Computed values

barium aluminum tantalate (Ba₂AlTaO₆) [Fm-3m] by DFT-HSE06 => calculated band gap E_g 5.2 eV
Ag1 Au1 Pt2 Zr8 [I4/mmm], -2.4% biaxial strain in the (100) plane by r2SCAN+SOC => D(E) averaged from about 0.4 eV below to about 0.4 eV above E_F 0.602 states/eV per atom
Hf1 Pt1 S1 Se3 [P3m1], +4.5% biaxial strain in the (0001) plane by r2SCAN+D3(BJ) => V/N 24 Å3/atom
ordered HfSb₀.₅As₀.₅Bi [P4mm] by optB88-vdW (remark: doubtful) => D(E) averaged from about 0.4 eV below to about 0.4 eV above E_F 0.312 states/eV per atom